We ran PBEsol on the W-doped Σ7 (321)[-111] symmetric tilt grain boundary of fcc Rh (1.23 solute atoms per nm²) (remark: the same calculation in r2SCAN missed its lab check; the solute's site lies off the boundary plane) and found that its solute segregation energy from its most stable site in bulk Rh to the most favourable segregation site (negative for exothermic segregation) is -0.01 eV.